Relaxed structures from a DFT study of O at the Σ3 (111)[1-10] symmetric tilt grain boundary in bcc W

They can include metastable forms and reference structures, such as a clean host or a free molecule. Learned potentials proposed many of the starting structures, and made any amorphous part.

A periodic cell (OW120), relaxed in r2SCAN with the first 20 atoms held:
121
Lattice="8.9633 0 0 4.4816 7.7624 0 0 0 28.1601" pbc="T T T"
W 0 0 0
W 4.482 0 0
W 2.241 3.881 0
W 6.722 3.881 0
W 4.482 2.587 1.243
W 8.963 2.587 1.243
W 6.722 6.469 1.243
W 11.204 6.469 1.243
W 2.241 1.294 1.998
W 6.722 1.294 1.998
W 4.482 5.175 1.998
W 8.963 5.175 1.998
W 2.241 1.294 26.162
W 6.722 1.294 26.162
W 4.482 5.175 26.162
W 8.963 5.175 26.162
W 4.482 2.587 26.917
W 8.963 2.587 26.917
W 6.722 6.469 26.917
W 11.204 6.469 26.917
W 0 0 2.895
W 4.482 -0.001 2.895
W 2.241 3.881 2.895
W 6.723 3.881 2.895
W 4.481 2.587 3.855
W 8.964 2.587 3.856
W 6.722 6.468 3.855
W 11.204 6.469 3.855
W 2.241 1.293 4.74
W 6.722 1.293 4.74
W 4.481 5.174 4.74
W 8.963 5.174 4.741
W 2.241 3.88 5.655
W 6.723 3.88 5.655
W 4.481 7.761 5.655
W 8.963 7.761 5.656
W 4.482 2.587 6.587
W 8.963 2.586 6.585
W 6.722 6.467 6.587
W 11.204 6.467 6.586
W 2.24 1.292 7.492
W 6.722 1.293 7.493
W 4.481 5.173 7.494
W 8.963 5.173 7.493
W 2.24 3.88 8.409
W 6.723 3.879 8.409
W 4.481 7.762 8.409
W 8.963 7.761 8.407
W 4.48 2.586 9.319
W 8.963 2.586 9.321
W 6.722 6.469 9.32
W 11.203 6.468 9.32
W 2.241 1.292 10.228
W 6.72 1.292 10.232
W 4.48 5.174 10.231
W 8.962 5.176 10.232
W 8.961 0 11.158
W 6.72 3.881 11.158
W 11.201 3.881 11.158
W 8.962 7.761 11.159
W 4.478 2.587 12.076
W 8.96 2.587 12.074
W 6.719 6.468 12.076
W 11.205 6.466 12.077
W 2.231 1.297 12.959
W 6.727 1.3 12.962
W 4.479 5.174 12.963
W 8.958 5.164 12.962
W 8.962 0.001 13.923
W 6.72 3.881 13.917
W 11.2 3.878 13.923
W 8.969 7.757 13.904
W 4.475 2.585 14.824
W 8.935 2.602 14.848
W 6.719 6.472 14.823
W 11.198 6.47 14.814
W 2.31 1.251 15.55
W 6.686 1.293 15.577
W 4.465 5.182 15.584
W 8.943 5.204 15.576
O 9.785 2.117 16.821
W 6.732 3.874 16.821
W 11.192 3.923 16.819
W 13.401 7.747 16.819
W 8.972 7.755 16.821
W 2.311 1.252 18.098
W 6.688 1.294 18.07
W 4.467 5.182 18.064
W 8.944 5.204 18.07
W 4.477 2.586 18.824
W 8.937 2.601 18.8
W 6.721 6.472 18.824
W 11.198 6.471 18.832
W 0.001 0.002 19.723
W 2.239 3.879 19.722
W 6.722 3.882 19.73
W 8.971 7.758 19.742
W 2.233 1.298 20.689
W 6.728 1.301 20.686
W 4.48 5.176 20.685
W 8.959 5.166 20.686
W 4.479 2.589 21.568
W 8.961 2.589 21.569
W 6.72 6.471 21.568
W 11.206 6.468 21.567
W 4.483 0 22.496
W 8.962 0.001 22.496
W 6.72 3.882 22.497
W 11.202 3.881 22.496
W 2.241 1.292 23.423
W 6.721 1.293 23.419
W 4.481 5.174 23.42
W 8.963 5.176 23.419
W 4.481 2.587 24.305
W 8.964 2.587 24.303
W 6.723 6.47 24.304
W 11.204 6.469 24.304
W 4.481 0 25.264
W 8.962 0 25.262
W 6.723 3.881 25.262
W 11.203 3.882 25.262

A periodic cell (W120), relaxed in r2SCAN with the first 20 atoms held:
120
Lattice="8.9633 0 0 4.4816 7.7624 0 0 0 28.1601" pbc="T T T"
W 0 0 0
W 4.482 0 0
W 2.241 3.881 0
W 6.722 3.881 0
W 4.482 2.587 1.243
W 8.963 2.587 1.243
W 6.722 6.469 1.243
W 11.204 6.469 1.243
W 2.241 1.294 1.998
W 6.722 1.294 1.998
W 4.482 5.175 1.998
W 8.963 5.175 1.998
W 2.241 1.294 26.162
W 6.722 1.294 26.162
W 4.482 5.175 26.162
W 8.963 5.175 26.162
W 4.482 2.587 26.917
W 8.963 2.587 26.917
W 6.722 6.469 26.917
W 11.204 6.469 26.917
W 0 0 2.897
W 4.481 0 2.897
W 2.241 3.881 2.896
W 6.723 3.881 2.897
W 4.481 2.588 3.857
W 8.963 2.588 3.857
W 6.722 6.469 3.857
W 11.204 6.469 3.857
W 2.24 1.294 4.743
W 6.722 1.294 4.743
W 4.481 5.175 4.743
W 8.963 5.175 4.743
W 0 -0.001 5.659
W 4.481 -0.001 5.659
W 2.24 3.881 5.659
W 6.722 3.881 5.659
W 4.481 2.587 6.59
W 8.963 2.587 6.59
W 6.722 6.468 6.59
W 11.204 6.468 6.59
W 2.24 1.293 7.499
W 6.722 1.293 7.499
W 4.481 5.174 7.499
W 8.963 5.174 7.499
W -0.001 -0.001 8.413
W 4.481 -0.001 8.413
W 2.24 3.88 8.413
W 6.722 3.88 8.413
W 4.481 2.587 9.327
W 8.962 2.587 9.327
W 6.721 6.468 9.327
W 11.203 6.468 9.327
W 2.24 1.293 10.235
W 6.721 1.293 10.236
W 4.48 5.174 10.235
W 8.962 5.174 10.236
W 4.48 -0.001 11.167
W 6.721 3.881 11.167
W 11.203 3.881 11.167
W 13.443 7.762 11.167
W 4.48 2.586 12.083
W 8.962 2.586 12.083
W 6.721 6.468 12.083
W 11.203 6.468 12.083
W 2.239 1.292 12.969
W 6.721 1.293 12.969
W 4.48 5.174 12.969
W 8.961 5.173 12.969
W 4.479 -0.001 13.929
W 8.961 -0.001 13.929
W 6.72 3.88 13.929
W 11.202 3.88 13.929
W 4.479 2.587 14.83
W 8.961 2.587 14.83
W 6.72 6.468 14.829
W 11.202 6.468 14.829
W 2.239 1.293 15.582
W 6.72 1.293 15.582
W 4.48 5.174 15.582
W 8.961 5.174 15.582
W 4.48 0 16.823
W 8.962 0 16.823
W 6.721 3.881 16.823
W 11.203 3.881 16.823
W 2.241 1.293 18.069
W 6.722 1.293 18.07
W 4.482 5.174 18.07
W 8.963 5.174 18.069
W 4.481 2.587 18.823
W 8.963 2.587 18.823
W 6.722 6.468 18.823
W 11.204 6.468 18.823
W 0.001 0 19.722
W 4.482 -0.001 19.722
W 2.241 3.88 19.722
W 6.723 3.881 19.722
W 2.241 1.293 20.683
W 6.722 1.294 20.683
W 4.481 5.175 20.683
W 8.963 5.174 20.683
W 4.481 2.588 21.566
W 8.963 2.588 21.566
W 6.722 6.469 21.566
W 11.204 6.469 21.566
W 0 0 22.493
W 4.482 0 22.493
W 2.241 3.881 22.493
W 6.722 3.881 22.493
W 2.241 1.293 23.419
W 6.722 1.293 23.419
W 4.482 5.174 23.419
W 8.963 5.174 23.419
W 4.481 2.587 24.302
W 8.963 2.587 24.302
W 6.722 6.468 24.302
W 11.204 6.468 24.302
W -0.001 0 25.263
W 4.481 0 25.263
W 2.24 3.881 25.263
W 6.722 3.881 25.263

A slab (OW120), relaxed in r2SCAN with the first 20 atoms held:
121
Lattice="8.9633 0 0 4.4816 7.7624 0 0 0 39.32" pbc="T T F"
W 2.237 1.299 18.134
W 6.719 1.299 18.134
W 4.478 5.181 18.134
W 8.96 5.181 18.134
W 4.478 2.593 18.867
W 8.96 2.593 18.867
W 6.719 6.474 18.867
W 11.2 6.474 18.867
W 4.478 0.006 20.116
W 8.959 0.006 20.116
W 6.719 3.887 20.116
W 11.2 3.887 20.116
W 4.478 2.593 21.348
W 8.96 2.593 21.348
W 6.719 6.474 21.348
W 11.2 6.474 21.348
W 2.237 1.299 22.105
W 6.719 1.299 22.105
W 4.478 5.181 22.105
W 8.96 5.181 22.105
W 2.242 3.878 6.488
W 6.723 3.878 6.488
W 4.483 7.759 6.488
W 8.964 7.759 6.488
W 2.242 1.292 7.211
W 6.723 1.292 7.211
W 4.482 5.173 7.211
W 8.964 5.173 7.211
W 4.482 2.586 7.911
W 8.964 2.586 7.911
W 6.723 6.467 7.911
W 11.205 6.467 7.911
W 0 0 8.976
W 4.482 0 8.976
W 2.241 3.881 8.976
W 6.723 3.881 8.976
W 2.241 1.294 9.852
W 6.723 1.294 9.851
W 4.482 5.175 9.852
W 8.964 5.175 9.852
W 4.482 2.59 10.795
W 8.963 2.59 10.795
W 6.723 6.471 10.795
W 11.204 6.471 10.795
W 4.481 0.003 11.71
W 8.963 0.003 11.71
W 6.722 3.885 11.71
W 11.204 3.885 11.71
W 2.24 1.296 12.637
W 6.722 1.296 12.637
W 4.481 5.177 12.637
W 8.963 5.177 12.637
W 4.481 2.591 13.528
W 8.962 2.591 13.528
W 6.721 6.472 13.528
W 11.203 6.472 13.528
W 4.48 0.003 14.459
W 8.962 0.003 14.459
W 6.721 3.884 14.459
W 11.203 3.884 14.459
W 2.239 1.298 15.364
W 6.721 1.298 15.364
W 4.48 5.179 15.364
W 8.961 5.179 15.364
W 4.479 2.592 16.259
W 8.961 2.592 16.259
W 6.72 6.473 16.259
W 11.202 6.473 16.259
W 4.479 0.005 17.217
W 8.96 0.005 17.217
W 6.72 3.886 17.217
W 11.201 3.886 17.217
W 4.479 0.005 23.007
W 8.959 0.005 23.007
W 6.719 3.886 23.008
W 11.201 3.886 23.009
W 4.478 2.592 23.969
W 8.96 2.592 23.969
W 6.719 6.471 23.968
W 11.201 6.471 23.97
W 2.238 1.294 24.85
W 6.719 1.296 24.85
W 4.48 5.177 24.854
W 8.958 5.177 24.854
W 4.476 0.002 25.765
W 8.963 0.002 25.765
W 6.72 3.882 25.764
W 11.201 3.88 25.768
W 4.476 2.588 26.682
W 8.964 2.588 26.682
W 6.72 6.472 26.691
W 11.201 6.469 26.679
W 2.238 1.298 27.609
W 6.72 1.296 27.597
W 4.479 5.175 27.596
W 8.96 5.175 27.596
W 6.72 3.88 28.522
W 11.201 3.887 28.528
W 8.962 7.76 28.521
W 13.441 7.76 28.521
W 4.474 2.59 29.447
W 8.965 2.59 29.447
W 6.72 6.463 29.447
W 11.201 6.466 29.436
W 2.238 1.278 30.346
W 6.72 1.302 30.341
W 4.503 5.177 30.348
W 8.937 5.177 30.348
W 4.482 7.76 31.302
W 8.958 7.76 31.302
W 6.72 3.88 31.365
W 11.202 3.901 31.36
W 4.47 2.568 32.098
W 8.971 2.568 32.098
W 11.202 6.498 32.073
W 6.72 6.484 32.226
W 6.72 1.283 32.835
W 4.409 5.132 32.836
W 9.031 5.132 32.836
W 2.239 1.338 32.949
O 6.72 7.478 33.952

A slab (OW120), relaxed in r2SCAN with the first 20 atoms held:
121
Lattice="8.9633 0 0 4.4816 7.7624 0 0 0 39.32" pbc="T T F"
W 2.237 1.299 18.134
W 6.719 1.299 18.134
W 4.478 5.181 18.134
W 8.96 5.181 18.134
W 4.478 2.593 18.867
W 8.96 2.593 18.867
W 6.719 6.474 18.867
W 11.2 6.474 18.867
W 4.478 0.006 20.116
W 8.959 0.006 20.116
W 6.719 3.887 20.116
W 11.2 3.887 20.116
W 4.478 2.593 21.348
W 8.96 2.593 21.348
W 6.719 6.474 21.348
W 11.2 6.474 21.348
W 2.237 1.299 22.105
W 6.719 1.299 22.105
W 4.478 5.181 22.105
W 8.96 5.181 22.105
O 11.2 3.882 4.513
W 11.2 3.88 6.229
W 4.497 0.011 6.479
W 8.94 0.011 6.479
W 6.719 3.856 6.479
W 2.237 1.302 7.206
W 6.719 1.295 7.234
W 4.472 5.173 7.206
W 8.965 5.173 7.205
W 4.441 2.609 7.943
W 8.996 2.609 7.943
W 11.2 6.427 7.942
W 6.719 6.468 7.945
W 4.477 0.001 8.967
W 8.961 0.001 8.967
W 6.719 3.885 8.966
W 11.2 3.883 9.038
W 2.237 1.295 9.848
W 4.479 5.178 9.847
W 8.959 5.178 9.847
W 6.719 1.296 9.858
W 4.49 2.584 10.799
W 8.947 2.584 10.799
W 6.719 6.473 10.787
W 11.2 6.487 10.799
W 4.478 0.005 11.71
W 8.959 0.005 11.71
W 6.719 3.886 11.709
W 11.2 3.886 11.692
W 2.237 1.299 12.632
W 6.719 1.298 12.643
W 4.477 5.177 12.632
W 8.96 5.177 12.632
W 4.472 2.595 13.526
W 8.965 2.595 13.526
W 6.719 6.473 13.525
W 11.2 6.466 13.525
W 4.477 0.003 14.459
W 8.96 0.003 14.459
W 6.719 3.886 14.459
W 11.2 3.886 14.465
W 2.237 1.297 15.363
W 6.719 1.298 15.36
W 4.479 5.18 15.363
W 8.959 5.18 15.363
W 4.479 2.592 16.26
W 8.959 2.592 16.26
W 6.719 6.474 16.259
W 11.2 6.475 16.26
W 4.478 0.006 17.216
W 8.959 0.006 17.216
W 6.719 3.886 17.217
W 11.201 3.886 17.215
W 4.478 0.006 23.01
W 8.96 0.006 23.01
W 6.719 3.887 23.009
W 11.201 3.887 23.01
W 4.478 2.593 23.971
W 8.96 2.593 23.971
W 6.719 6.474 23.971
W 11.2 6.474 23.971
W 2.237 1.299 24.852
W 6.719 1.299 24.852
W 4.478 5.18 24.852
W 8.96 5.18 24.852
W 4.478 0.005 25.767
W 8.96 0.005 25.767
W 6.719 3.886 25.767
W 11.201 3.886 25.767
W 4.478 2.592 26.68
W 8.96 2.592 26.68
W 6.719 6.474 26.68
W 11.2 6.474 26.68
W 2.237 1.3 27.598
W 6.719 1.3 27.598
W 4.478 5.181 27.598
W 8.96 5.181 27.598
W 4.478 0.006 28.522
W 8.96 0.006 28.522
W 6.719 3.887 28.523
W 11.201 3.887 28.522
W 4.478 2.593 29.454
W 8.96 2.593 29.454
W 6.719 6.474 29.454
W 11.2 6.474 29.454
W 2.237 1.298 30.335
W 6.719 1.298 30.335
W 4.478 5.179 30.335
W 8.96 5.179 30.335
W 4.478 0.004 31.384
W 8.96 0.004 31.384
W 6.719 3.885 31.384
W 11.201 3.885 31.384
W 4.478 2.591 32.097
W 8.96 2.591 32.097
W 6.719 6.472 32.097
W 11.2 6.472 32.097
W 2.237 1.297 32.826
W 6.719 1.297 32.826
W 4.478 5.178 32.826
W 8.96 5.178 32.826

A slab (OW120), relaxed in r2SCAN with the first 20 atoms held:
121
Lattice="8.9633 0 0 4.4816 7.7624 0 0 0 39.32" pbc="T T F"
W 2.237 1.299 18.134
W 6.719 1.299 18.134
W 4.478 5.181 18.134
W 8.96 5.181 18.134
W 4.478 2.593 18.867
W 8.96 2.593 18.867
W 6.719 6.474 18.867
W 11.2 6.474 18.867
W 4.478 0.006 20.116
W 8.959 0.006 20.116
W 6.719 3.887 20.116
W 11.2 3.887 20.116
W 4.478 2.593 21.348
W 8.96 2.593 21.348
W 6.719 6.474 21.348
W 11.2 6.474 21.348
W 2.237 1.299 22.105
W 6.719 1.299 22.105
W 4.478 5.181 22.105
W 8.96 5.181 22.105
O 6.724 7.577 6.024
W 6.723 3.849 6.473
W 11.205 3.939 6.465
W 4.557 7.703 6.478
W 8.888 7.703 6.478
W 6.723 1.241 7.17
W 2.241 1.446 7.239
W 4.467 5.126 7.224
W 8.979 5.126 7.225
W 6.723 6.404 7.88
W 11.204 6.478 7.909
W 4.503 2.57 7.951
W 8.943 2.57 7.951
W 6.722 3.857 8.969
W 11.204 3.903 8.99
W 4.494 7.755 8.96
W 8.951 7.755 8.96
W 6.722 1.279 9.847
W 2.241 1.301 9.859
W 4.488 5.174 9.862
W 8.956 5.174 9.862
W 4.484 2.583 10.799
W 8.96 2.583 10.799
W 6.722 6.47 10.78
W 11.204 6.474 10.788
W 0.002 0.003 11.709
W 4.478 0.003 11.709
W 6.722 3.88 11.71
W 11.203 3.883 11.711
W 2.24 1.295 12.64
W 6.721 1.293 12.634
W 4.481 5.176 12.633
W 8.961 5.176 12.633
W 4.48 2.591 13.531
W 8.962 2.591 13.531
W 6.721 6.471 13.529
W 11.203 6.472 13.528
W 4.48 0.002 14.458
W 8.961 0.002 14.458
W 6.721 3.885 14.458
W 11.202 3.886 14.46
W 2.239 1.297 15.366
W 6.72 1.297 15.364
W 4.479 5.179 15.366
W 8.961 5.179 15.366
W 4.48 2.592 16.258
W 8.96 2.592 16.258
W 6.72 6.473 16.258
W 11.201 6.473 16.259
W 4.479 0.006 17.218
W 8.96 0.005 17.218
W 6.719 3.886 17.217
W 11.201 3.886 17.218
W 4.478 0.006 23.009
W 8.96 0.006 23.009
W 6.719 3.887 23.009
W 11.201 3.887 23.009
W 4.478 2.593 23.971
W 8.96 2.593 23.971
W 6.719 6.474 23.971
W 11.2 6.474 23.971
W 2.237 1.299 24.852
W 6.719 1.299 24.852
W 4.478 5.18 24.852
W 8.96 5.18 24.852
W 4.478 0.005 25.767
W 8.96 0.005 25.767
W 6.719 3.886 25.767
W 11.201 3.886 25.767
W 4.478 2.592 26.68
W 8.96 2.592 26.68
W 6.719 6.474 26.68
W 11.2 6.474 26.68
W 2.237 1.3 27.598
W 6.719 1.3 27.598
W 4.478 5.181 27.598
W 8.96 5.181 27.598
W 4.478 0.006 28.522
W 8.96 0.006 28.522
W 6.719 3.887 28.522
W 11.2 3.887 28.522
W 4.478 2.593 29.454
W 8.96 2.593 29.454
W 6.719 6.474 29.454
W 11.2 6.474 29.454
W 2.237 1.298 30.334
W 6.719 1.298 30.334
W 4.478 5.179 30.334
W 8.96 5.179 30.334
W 4.478 0.004 31.384
W 8.96 0.004 31.384
W 6.719 3.885 31.384
W 11.2 3.885 31.384
W 4.478 2.591 32.097
W 8.96 2.591 32.097
W 6.719 6.472 32.097
W 11.2 6.472 32.097
W 2.237 1.297 32.826
W 6.719 1.297 32.826
W 4.478 5.178 32.826
W 8.96 5.178 32.826
